First-principles data

Crystal & Space group & Case & Method & Result \\
\hline
W3Mo2 & Fmmm & (010) surface, 6.7 Å film & DFT-PBEsol & mean NN distance 2.659 Å; film thickness measured between the outermost atomic centers 4.314 Å; minimum nearest-neighbour distance 2.648 Å \\
ZrTi$_3$Si$_8$ & No. 8 & - & WC & D(E) averaged from about 0.4 eV below to about 0.4 eV above E$_F$ 0.278 states/eV per atom \\